Computed values

## Sc2CuGa2 in P4/mbm, No. 127
LDA results
calculated band-gap energy: 0.0 eV

## Ti3NbSi2 in Fmm2, No. 42
r²SCAN results
V/N: 16 Å^3/atom

## Ag4Al3 in Cm, No. 8
vdW-DF-cx results
calculated band-gap energy: 0.0 eV

## Mg2ZrO4 in Fd-3m, No. 227, neutral V_{O} center, 28-atom cell, from the pure elements
HSE06 results
remark: doubtful: it includes the strain energy of another functional's geometry
defect formation energy: 6.7 eV

## YPSe4 in P-1, No. 2, sheet, 1 layer
r²SCAN+D3(BJ) results
enthalpy of formation: -0.9 eV per atom

## ordered Hf0.5Ti0.5C, (100) film, about 10 Å thick ({110} on the underlying cubic axes)
HISS results
workfunction: 3.6 eV

## Zn7Al in Fm-3m, No. 225, Ge_{Al} center, 1 in 4
HSE06 results
substitution energy: 0.4 eV

## YNi2Zn in Pmma, No. 51, Pd_{Ni} center (11-fold site), 12.5% Pd
BEEF-vdW results
D(E) averaged from about 0.4 eV below to about 0.4 eV above EF: 0.699 states/eV per atom

## SrAu2P in I-4m2, No. 119, (1 0 0) surface plane, 4.3 Å film
r²SCAN results
D(E) averaged from about 0.2 eV below to about 0.2 eV above EF: 0.455 states/eV per atom

## ScPtGaAl in Cmc2_1, No. 36, (0 1 0) surface plane, 9.7 Å film
HSE06 results
D(E) averaged from about 0.2 eV below to about 0.2 eV above EF: 0.423 states/eV per atom

## Ba2CuO2F in R-3m, No. 166, neutral V_{O} center, 42-atom cell, from the pure elements
PBEsol results
defect formation energy: 4.9 eV

## Na8SbSe7 in Cm, No. 8, far pair
LDA results
calculated occupied-unoccupied gap: 0.000 eV

## Ir4Ni5 in I4/mmm, No. 139
LDA results
D(E) averaged from about 0.4 eV below to about 0.4 eV above EF: 1.481 states/eV per atom

## ScAu in Pm-3m, No. 221, (1 1 0) surface plane, 19.0 Å film
LDA results
workfunction: 3.9 eV

## PtNi3Al4 in I4/mmm
HSE12 results
D(E) averaged from about 0.4 eV below to about 0.4 eV above EF: 0.290 states/eV per atom

## HfZrTi6N8 in Fmmm, No. 69
LAK results
remark: doubtful: it includes the strain energy of another functional's geometry
enthalpy of formation: -1.8 eV per atom

## PtAu in Cmmm, No. 65
LDA results
enthalpy of formation: 0.1 eV per atom

## AgSbS2 (silver antimony sulfide) in P2/c, No. 13, (0 1 0) surface plane, 11.4 Å film
HSE06 results
mean NN distance: 2.502 angstrom
z_max − z_min of the slab's atomic positions: 8.607 angstrom
minimum nearest-neighbour distance: 2.437 angstrom

## In2Ga6Se7S in P3m1, No. 156, neutral Ga_{In} center (site 1 of 2), 48-atom cell, from the pure elements
PET-OMat-S+D3(BJ) (machine-learned potential) results
defect formation energy: -0.3 eV

## NiCu3 in P4/mmm, (110) surface, 3.5 Å film
mBEEF results
remark: doubtful
D(E) averaged from about 0.2 eV below to about 0.2 eV above EF: 0.488 states/eV per atom

## ordered Ba0.5Ca0.5O in Pnma, No. 62, (0 1 0) surface plane, 9.2 Å film
HSE06 results
mean NN distance: 2.338 angstrom
z_max − z_min of the slab's atomic positions: 8.377 angstrom
minimum nearest-neighbour distance: 2.133 angstrom

## MgTiCu4 in P4/mmm, No. 123, neutral Ti_{Mg} center, 24-atom cell, from the pure elements
r²SCAN results
defect formation energy: -0.3 eV

## Al5InGa2Sb4As4 in P1
r²SCAN results
V/N: 27 Å^3/atom

## Pt3Cu2 in P4/m, No. 83
PBEsol results
remark: without LO-TO splitting
highest optical phonon frequency at Γ: 225 1/cm